Q: What does GW (G₀W₀@PBEsol) give for Ba2HfO4 (space group I4/mmm)?
A: The calculated band gap is 4.78 eV.

Q: What does DFT-PBEsol give for gold indium sulfide (AuInS2) (space group P3m1, trigonal)?
A: The lowest optical-branch frequency at the BZ center (negative for an imaginary mode) is 21.02 cm^-1.

Task: estimate the DFT (r2SCAN) result for Hf4C3Si (space group P63/mmc, hexagonal) (remark: doubtful).
Answer: average DOS within approximately ±0.4 eV of the Fermi level 0.186 states/eV per atom

Task: estimate the DFT-PBEsol result for Ag4TiS4 (space group I-42m) (remark: doubtful).
Answer: harmonic average of the effective mass of holes over crystal directions 1.197 m0

Task: estimate the RPBE result for ordered MnHg0.5Cd0.5 (space group Fm-3m, cubic) (uniaxial [111] strain of +2.4%).
Answer: calculated band gap 0.00 eV

Q: What does EAM (force field) give for CsCl-type TiCo?
A: The V/N is 14.2 Å³/atom.

Q: What does DFT-PBE give for titanium tantalum nitride (TiTa3N4) (space group R-3m, rhombohedral) (under 2 GPa pressure)?
A: The lattice constant a is 3.075 Å, the lattice parameter c is 30.56 Å, the density is 12.88 g/cm^3, the mean nearest-neighbour (NN) spacing is 2.177 Å and the average nearest-neighbor distance at the 6-coordinate Ti site is 2.149 Å.

Q: What does DFT-PBE give for tantalum vanadium molybdenum silicide (TaVMoSi6) (space group P2, monoclinic) ((001) biaxial strain, ε_∥ = +2.4%, ε_⊥ = 0)?
A: The average DOS within approximately ±0.2 eV of the Fermi level is 0.449 states/eV per atom, the strain energy is 22.44 meV per atom and the ⟨σ_∥⟩ (tension positive) is 10.34 GPa.